Simulation summary

Q: What does r2SCAN+rVV10 give for C24H28Nd2O26 (P-1, no. 2)?
A: The hole eff. mass (6° from a) is 7.6 m_e and the effective mass of holes at 13° to the ac-plane normal is 13 m_e.

Task: estimate the r2SCAN+rVV10 result for Sr5CaBr12 (C2/m).
Answer: hole effective mass perpendicular to the ab plane 0.69 m_e, effective mass of holes in the a direction 2.1 m_e and hole effective mass along the b axis 2.1 m_e

Task: estimate the r2SCAN+U result for BaMnP2O7 (P21/c, no. 14).
Answer: hole effective mass along the b axis 42 m_e

Q: What does r2SCAN give for RbIn3Cr2O8(OH)6 (R-3m, no. 166)?
A: The in-plane (ab) hole effective mass is 0.83 m_e and the hole effective mass along the c axis is 26 m_e.

Q: What does r2SCAN+rVV10 give for Na3La2YSe6 (C2/m)?
A: The hole mass 18° off [10−1] is 0.80 m_e, the hole mass 23° off [101] is 2.0 m_e and the hole effective mass along the b axis is 2.1 m_e.

Q: What does r2SCAN+rVV10 give for C10H18N4O4S3 (P-1, no. 2)?
A: The hole eff. mass (10° from a) is 1.9 m_e, the effective mass of holes at 12° to the b-axis is 7.7 m_e and the hole effective mass mh* at 6° from the (001) normal is 25 m_e.

Q: What does r2SCAN+rVV10 give for Ir(SH)Se (P3m1, no. 156)?
A: The in-plane (ab) hole effective mass is 0.74 m_e and the hole effective mass along the c axis is 1.8 m_e.

Task: estimate the r2SCAN+rVV10 result for Ca(OH)I·4H2O (P-1, no. 2).
Answer: effective mass of holes at 14° to the ac-plane normal 0.59 m_e and hole eff. mass (14° from a) 6.1 m_e

Task: estimate the r2SCAN+rVV10 result for ordered RbCd0.5Zn0.5P (P-6m2, no. 187).
Answer: in-plane (ab) hole effective mass 0.28 m_e

Task: estimate the r2SCAN+rVV10 result for ordered Ga0.5Al0.5Se0.5S0.5 (P3m1, no. 156).
Answer: in-plane (ab) hole effective mass 3.1 m_e and hole effective mass along the c axis 0.22 m_e

Q: What does r2SCAN+rVV10 give for ordered Rb0.25K0.75TlBr2 (R-3m, no. 166)?
A: The in-plane (ab) hole effective mass is 3.3 m_e and the hole effective mass along the c axis is 1.5 m_e.

Q: What does r2SCAN+rVV10 give for RbP7 (Pbcm, no. 57)?
A: The hole effective mass along the c axis is 0.44 m_e, the hole effective mass along the b axis is 1.3 m_e and the effective mass of holes in the a direction is 1.9 m_e.

Task: estimate the r2SCAN+rVV10 result for ordered Rb0.5Na0.5SnAs (P3m1, no. 156).
Answer: in-plane (ab) hole effective mass 1.8 m_e and hole effective mass along the c axis 0.14 m_e

Q: What does r2SCAN give for BiAlRuO6 (P42nm, no. 102)?
A: The in-plane (ab) hole effective mass is 7.2 m_e and the hole effective mass along the c axis is 0.57 m_e.

Task: estimate the r2SCAN+rVV10 result for CeYO2I2 (P4mm, no. 99).
Answer: in-plane (ab) hole effective mass 40 m_e

Task: estimate the r2SCAN result for NaCr(SeO4)2 (C2/m).
Answer: effective mass of holes in the a direction 4.1 m_e and hole effective mass along the b axis 9.2 m_e

Task: estimate the r2SCAN+rVV10 result for Na3BaSr2Bi3 (Amm2, no. 38).
Answer: effective mass of holes in the a direction 0.19 m_e, hole effective mass along the b axis 1.1 m_e and hole effective mass along the c axis 1.4 m_e

Q: What does r2SCAN+rVV10 give for ScGa2Cl5 (C2/c, no. 15)?
A: The hole mass 8° off [10−1] is 0.95 m_e, the hole mass 26° off [101] is 6.2 m_e and the hole effective mass along the b axis is 7.5 m_e.

Task: estimate the r2SCAN+rVV10 result for Sn3Se2S2 (C2/m, no. 12).
Answer: hole mass 9° off the c-axis 0.33 m_e, hole effective mass along the b axis 0.48 m_e and hole mass 9° off the bc-plane normal 2.3 m_e

Task: estimate the r2SCAN result for La6CrO12 (R-3, no. 148).
Answer: in-plane (ab) hole effective mass 4.7 m_e and hole effective mass along the c axis 6.1 m_e

Task: estimate the r2SCAN+rVV10 result for Na3Mg2PaTe6 (C2/m, no. 12).
Answer: hole effective mass along the b axis 0.57 m_e, hole eff. mass (9° from a) 0.81 m_e and hole effective mass mh* at 9° from the (001) normal 2.7 m_e

Q: What does r2SCAN+rVV10 give for lithium hexachlorozirconate (R-3, no. 148)?
A: The in-plane (ab) hole effective mass is 4.7 m_e and the hole effective mass along the c axis is 0.77 m_e.

Task: estimate the r2SCAN result for Rb3BiV2O8 (P-3m1).
Answer: in-plane (ab) hole effective mass 8.0 m_e

Q: What does r2SCAN+rVV10 give for Na2LiTlCl6 (R3)?
A: The in-plane (ab) hole effective mass is 3.9 m_e and the hole effective mass along the c axis is 20 m_e.